Simulation summary

Crystal & Space group & Method & VRH Poisson's ratio & Longitudinal sound speed in the polycrystalline material [km/s] & Polycrystalline shear wave velocity [km/s] & θ$_D$ from elastic constants [K] \\
\hline
Na6OTe2 & Fm-3m & DFT (PBEsol) & 0.262 & 3.381 & 1.919 & 218.8 \\